PBEsol on r²SCAN+rVV10 geometries predicts that a HfO₂(100) thin-film capacitor (tetragonal P42/nmc polymorph) with N-terminated TiN(111) electrodes at zero bias (short circuit) (d = 8 cation planes, strain-clamped to the polar phase, pseudocubic (pc) setting, in-plane 4-fold axis along the polar phase's long axis, rock-salt TiN coherently strained to it, sharp single-domain model) (remark: not checked against measurements; an electrode reconstructed) has a magnitude of the out-of-plane electric field in the film of 0.4 MV/cm.

DFT-PBEsol predicts that the band of the Si-N stretch of NH bonded to C and Si (mixed with the rock of SiH2 bonded to N and O; one mode per cell) at the reacting site before the step O-SiH2(NHtBu)* + H2O → O-SiH2(OH)* + tBuNH2 (earlier: SiH2(NHtBu)2 binds at O-H and loses NHtBu as tBuNH2) on amorphous InGaZnO₄ with 6.9 OH/nm² (1.2 nm² supercell) (remark: not checked against measurements; one small patch, and a learned potential made the glass; rough, from few k-points) has an in-plane IR intensity per cell (x + y) of 14 km/mol.

HSE06-D3//r²SCAN+rVV10 predicts that SiH(NMe2)3 adsorbed on hydroxylated rutile SnO2(110), with 4.7 terminal OH and 4.7 bridging OH per nm² (adsorbed as the whole molecule, 0.78 per square nanometre) (remark: not checked against measurements; depends on the slab's thickness; at best metastable, as a reacted form is lower in r2SCAN+rVV10) has an electronic adsorption energy ΔE_ads, exothermic negative of -0.81 eV.

ωB97X-D3(BJ) gives the post-reaction complex of the gas-phase protolysis MoH(O)₂Br + H₂ → MoH₂(O)₂ + HBr (multiplicity: singlet) a r_H–Br (bond formed during the reaction) of 1.43 Å and a Mayer bond index of the H-Br bond that the reaction creates of 0.95.

DFT-HSE06 predicts that a near-interface Si dangling bond with three O back-bonds at SiO₂/Si-strained Si₀.₅Ge₀.₅(001) (3.6 Å into the amorphous SiO2 from interface 2, total charge 0, reaction: Si-Cl + H2O → Si-OH + HCl) (remark: one path at one site in one model; the reactants have a lower arrangement; not checked against measurements) has a forward energy barrier of 1.10 eV and a reaction energy of -0.24 eV.

RPBE//rev-vdW-DF2 predicts that the formation of Al(CH₃)₂* and Cl* from Al(CH₃)₂Cl* on the Al/Co-terminated CoAl(110) slab with Al preadsorbed at an areal density of 14.3 nm⁻² (0.91 nm² surface supercell) (remark: this method puts whole depositions too far uphill; it may split as it lands; an adsorbed state may be short-lived) has a reaction energy for separately adsorbed reactants and products of 0.04 eV.

LAK on r²SCAN geometries gives a-InZnO (In:Zn = 1:2) (defect-free) (remark: such values missed their lab check; a learned potential made the glass) a ¹⁷O ⟨abs(C_Q)⟩ (mean over 7 quenched cells) of 2.40 MHz, a site-averaged absolute NQCC (C_Q) of O-17, minimum among 7 quenched structures of 2.11 MHz, an average absolute oxygen-17 quadrupole coupling constant C_Q (largest of 7 quenched samples) of 2.57 MHz, a 1σ inter-sample scatter of the mean ¹⁷O NQCC magnitude, C_Q, over 7 quenched models of 0.15 MHz, a mean size of the quadrupole coupling C_Q of ⁶⁷Zn, mean over 7 quenched samples of 20.7 MHz and a lowest average absolute ⁶⁷Zn quadrupole coupling constant C_Q of 7 quenched models of 19.6 MHz.

HSEsol gives the Zr_{Al}–Mg_{Al} center in alpha-aluminium oxide (R3̄c, no. 167) (ground-state configuration in each charge state) (remark: not checked against measurements) a relaxation volume in charge state -1 with the Fermi level at the valence band maximum of 16.2 Å³ and an Ω_rel for q = -1 with E_F at the conduction-band minimum of 8.2 Å³.